| Formula | Space group | lab value | Functional | Result |
|---|---|---|---|---|
| Al2Se3 | R-3c | Al2Se3 (monoclinic, Cc): formation enthalpy -566.9 kJ/mol (298.15 K) | r2SCAN | ΔH$_{f}$ -0.92 eV per atom |
| As$_{2}$CsCuPt$_{9}$Si | Amm2, no. 38 | - | r2SCAN | room-temperature resistivity 65.4 μΩ cm |
| BeB2S4 | Pc | - | HSE06 | theoretical minimum vertical gap between the valence and conduction bands 3.92 eV |
| Bi2O3 | C2/c | - | r2SCAN | ion-clamped dielectric constant (r²SCAN) 5.59 |